We ran HSE06 on SrCo₃ in R3̄m and found that its volume is 21 Å³/atom. When SrCu₂O₂ in I4₁/amd is calculated with LDA, the volume is 14 Å³/atom.